Computed values

* Ca2 Hf9 P12 (C2/m), (1 0 1) face: r²SCAN specific surface energy 0.81 J/m2
* Ga2 Rb2 Se3 (C2/m), (0 2 1) face: r2SCAN+rVV10 specific surface energy 0.43 J/m2
* Al12 Hg4 Mg13 (I4̄3m), (1 0 0) face: r²SCAN specific surface energy 0.65 J/m2
* AgZn7Ta16O48 (Cm), (010) surface: r²SCAN specific surface energy 1.08 J/m2
* Ge2 Ir2 Os1 Ti2 (R3m), (0001) face: r²SCAN specific surface energy 1.58 J/m2
* Gd2V2O2Se3 (R-3m), (0001) surface: r²SCAN (remark: perhaps lowered by a distortion) specific surface energy 1.32 J/m2
* sodalite-type tetracalcium trialuminate, (1 1 0) face: r²SCAN (remark: may be polar) specific surface energy 1.64 J/m2
* Li1 Na1 Nb2 Te4 (C2/m), (1 1 4̄) face: r2SCAN+rVV10 specific surface energy 0.45 J/m2
* KBaPdTaO6 (P63mc), (11-20) surface: r2SCAN+rVV10 specific surface energy 1.51 J/m2
* Cu1 I3 Li2 (Cmc2₁), (3 1 0) face: r2SCAN+rVV10 specific surface energy 0.22 J/m2
* Al1 Tc1 Ti2 (Cmcm), (0 0 1) face: r²SCAN specific surface energy 2.45 J/m2
* Hf₂SnN MAX phase, (202̄3) face: r²SCAN specific surface energy 1.38 J/m2